Computed values

## Ni₁₂La₁₈O₄₁ (Cm, monoclinic)
r²SCAN+U results
energy above the convex hull: 17 meV per atom
density: 6.98 g/cc